Computed values

Compound & Space group & Functional & Remark & Highest Γ-point phonon frequency [cm-1] \\
\hline
SrBi2Sc2O7 & R32 & r²SCAN+D3(BJ) & without LO-TO splitting & 790 \\
HfCoNiSi2 & I-4m2 & HSE06 & without LO-TO splitting & 504 \\